Simulation summary

| crystal | symmetry | system | functional | result |
|---|---|---|---|---|
| sodium octafluoroprotactinate(V) (Na<sub>3</sub>PaF<sub>8</sub>) | I4/mmm, #139 | Ba<sub>Na</sub> (site 1 of 2), 1 in every 6 substituted | DFT-PBEsol | a-axis length 5.680 Å; c-axis lattice parameter 10.95 Å; ⟨d<sub>NN</sub>⟩ (dopant site, 8-fold coordination) 2.567 Å; relative change in volume per atom 9.272 % |
| ThFe<sub>4</sub>Al<sub>8</sub> | C2/m, #12 | neutral V<sub>Al</sub> (14-fold site), 26 atoms per supercell | DFT (r2SCAN) | mean outward relaxation of the nearest neighbours around the defect -0.012 Å; maximum change in position of a host atom 0.143 Å |
| (11-20) In<sub>4</sub>AlP<sub>5</sub> surface | R3m, #160 | 8.3 Å thin film | DFT-PBE | ionisation energy 5.36 eV |
| (11-20) MgIn<sub>2</sub>HfO<sub>6</sub> surface | P-3m1, #164 | 5.2 Å thin film | DFT (r2SCAN) | surface energy per unit area 1.10 J m⁻² |
| (010) TiWSi<sub>4</sub> surface | Amm2, #38 | 10.0 Å thin film | DFT-PBEsol | DOS within ~0.2 eV of E<sub>F</sub> 0.578 states/eV per atom |
| NaLiTaNbO<sub>6</sub> | R3, #146 | - | DFT (LDA) | theoretical density 5.788 g cm⁻³; mean NN distance 1.962 Å; a-axis length 5.238 Å; c-axis lattice parameter 14.48 Å; average distance from Nb to its 6 nearest neighbors 1.989 Å; average distance from Ta to its 6 nearest neighbors 1.993 Å |
| cobalt aluminide (CoAl) | R-3m, #166 | - | DFT-PBEsol | DOS within ~0.2 eV of E<sub>F</sub> 0.919 states/eV per atom; average band velocity magnitude at E<sub>F</sub> 3.378 10⁵ m/s; spin polarization ratio near the Fermi energy -29.37 %; maximum spin magnetic moment on a single atom 0.662 Bohr magnetons |
| ordered In₀.₂₅Ga₀.₂₅Al₀.₅P(112̄0) | P3m1 | 3.9 Å film | DFT-PBE | ionisation energy 5.69 eV |